When O vacancy with added H near the amorphous Al₂O₃/amorphous InGaZnO₄ interface (within non-crystalline InGaZnO₄, 2.5 Å from interface no. 2) is calculated with HISS (remark: one site in one model; a nearby site is lower; a lower state of another sort isn't counted; a lower structure may be missing; the passivant doesn't stay bonded at the defect; includes a wider rearrangement of the stack; its depth differs with its charge; not checked against measurements), the hydrogen binding energy (positive when bound, relative to the free atom) for E_F at the top of the valence band of amorphous InGaZnO₄ is 6.93 eV and the hydrogen binding energy (positive when bound, relative to the free atom) for a midgap Fermi level in amorphous InGaZnO₄ is 5.15 eV.
When O vacancy with added H near the amorphous HfO₂/amorphous InGaZn₄O₇ interface (within non-crystalline InGaZn₄O₇, 1.8 Å from interface no. 1) is calculated with HSE06 (remark: one site in one model; a lower structure may be missing; the passivant doesn't stay bonded at the defect; not checked against measurements), the hydrogen binding energy (positive when bound, relative to the free atom) for E_F at the top of the valence band of amorphous InGaZn₄O₇ is 5.18 eV, the hydrogen binding energy (positive when bound, relative to the free atom) for a midgap Fermi level in amorphous InGaZn₄O₇ is 3.95 eV and the dissociation energy for release of a free H atom, E_F = E_CBM of a-InGaZn₄O₇ is 2.71 eV.
We ran r²SCAN on V_Ga decorated with H near the a-SiO₂/a-InGaZnO₄ interface (within non-crystalline InGaZnO₄, 2.6 Å from interface no. 1) (remark: one site in one model; the defect moves or rebonds away from this site; includes a wider rearrangement of the stack; an unsure charge correction; not checked against measurements) and found that its binding energy E_b referenced to an isolated H atom, positive for a bound state, with the defect charge unchanged at +3 is 5.27 eV.
We ran HSE06 on O vacancy with added H near the amorphous HfO₂/amorphous InGa₃Zn₂O₈ interface (within non-crystalline HfO₂, 0.1 Å from interface no. 2) (remark: one site in one model; the defect moves or rebonds away from this site; a lower structure may be missing; the passivant doesn't stay bonded at the defect; a nearby site is lower; a lower state of another sort isn't counted; not checked against measurements) and found that its hydrogen binding energy (positive when bound, relative to the free atom) for E_F at the top of the valence band of amorphous InGa₃Zn₂O₈ is 4.57 eV, its hydrogen binding energy (positive when bound, relative to the free atom) for a midgap Fermi level in amorphous InGa₃Zn₂O₈ is 3.14 eV and its dissociation energy for release of a free H atom, E_F = E_CBM of a-InGa₃Zn₂O₈ is 1.71 eV.
We ran HSE06 on a Si dangling bond (backed by two Si and one O) with added H near the interface of SiO2 on Si(001) (model 3) (0.8 Å from interface 2 on the Si side) (remark: one site in one model; a lower structure may be missing; this method missed its lab check) and found that its binding energy E_b referenced to an isolated H atom, positive for a bound state, with the defect charge unchanged at 0 is 3.33 eV, its energy gained on binding a free hydrogen atom when the Fermi level lies at the valence band maximum of silicon is 2.78 eV, its energy required to remove H as a free atom with E_F at the center of the Si bandgap is 3.33 eV and its binding energy E_b with respect to a free H atom (E_F at the Si CBM, E_b > 0 if bound) is 3.33 eV.
We ran HSE06 on a C dangling bond (backed by three Si) with added H near the interface of SiO2 on the polar faces of 4H-SiC (model 2) (1.0 Å into the 4H-SiC from interface 2, the C face, (000-1), of 4H-SiC against SiO2) (remark: one site in one model; a lower structure may be missing; this method missed its lab check) and found that its binding energy E_b referenced to an isolated H atom, positive for a bound state, with the defect charge unchanged at 0 is 4.37 eV, its binding energy of H relative to the gas-phase atom (Fermi energy at the valence-band maximum of 4H-SiC, positive if favourable) is 4.37 eV, its binding energy relative to an isolated H atom with the Fermi level at midgap of 4H-SiC (positive = bound) is 4.37 eV and its hydrogen binding energy referenced to the isolated atom in the n-type limit (Fermi energy at the CBM of 4H-SiC, positive if favorable) is 2.82 eV.
We ran HISS on W on In's site with added H near the interface of amorphous Al2O3 on bixbyite In2O3(001) (0.9 Å into the bixbyite In2O3 from interface 1) (remark: one site in one model; the passivant doesn't stay bonded at the defect; its depth differs with its charge; not checked against measurements) and found that its binding energy E_b referenced to an isolated H atom, positive for a bound state, with the defect charge unchanged at +3 is 3.16 eV, its binding energy E_b referenced to an isolated H atom, positive for a bound state, with the defect charge unchanged at +2 is 1.40 eV, its H binding energy E_b (vs. free atom, E_F at the bixbyite In₂O₃ VBM, positive = bound) is 5.86 eV, its energy cost of removing the bound H as a free atom with E_F at mid-gap of bixbyite-phase In₂O₃ is 4.09 eV and its E_b vs. free H atom (E_F = E_c of bixbyite In₂O₃, > 0 if bound) is 2.42 eV.
We ran r²SCAN on Al_In-H complex near the a-Al₂O₃/a-In₃GaZn₂O₈ interface (within non-crystalline Al₂O₃, 0.1 Å from interface no. 1) (remark: one site in one model; includes a wider rearrangement of the stack; not checked against measurements) and found that its binding energy E_b referenced to an isolated H atom, positive for a bound state, with the defect charge unchanged at +1 is 4.70 eV, its hydrogen binding energy (positive when bound, relative to the free atom) for E_F at the top of the valence band of amorphous In₃GaZn₂O₈ is 4.61 eV, its hydrogen binding energy (positive when bound, relative to the free atom) for a midgap Fermi level in amorphous In₃GaZn₂O₈ is 4.12 eV and its dissociation energy for release of a free H atom, E_F = E_CBM of a-In₃GaZn₂O₈ is 3.53 eV.